First-principles data

[PBE+rVV10L] orthorhombic nickel germanide (Pnma), (010) slab, 7.0-Å-thick slab: WF = 4.6 eV